Simulation summary

Cu2AgB [R3m] by DFT-r2SCAN → ρλ figure of merit for c-axis transport 12.39 10⁻¹⁶ Ω m²
WPt3Cu2 [P4/mmm] by DFT-r2SCAN → ρλ figure of merit for c-axis transport 14.48 10⁻¹⁶ Ω m²
MgCu [P4/mmm] by DFT-PBEsol → ρλ figure of merit for c-axis transport 8.254 10⁻¹⁶ Ω m²
Ca3Cd2Al [P4/mmm], fixed Ca3Mg2Al cell by DFT-PBEsol → ρλ figure of merit for c-axis transport 12.73 10⁻¹⁶ Ω m²